Crystal	System	Method	Remark	Calculated energy band gap [eV]
α-PbO2 form of TiO2 co-doped on the Ti sublattice with 1 Sc and 1 P per 8 formula units	most stable of the configurations tested, unstressed, P1 space group	HSE06 on r2SCAN+rVV10 geometries	not checked against measurements; the α-PbO2-type cell is partly reconstructed; the α-PbO2-type cell's phonons weren't tested	4.23